Calculated properties

* BaCaCuGaO3S in P4/nmm: HSE06+D3 calculated least direct gap 2.46 eV, calculated band gap with spin-orbit coupling 2.45 eV, density 5.78 g/cm³, energy above competing phases 30 meV/atom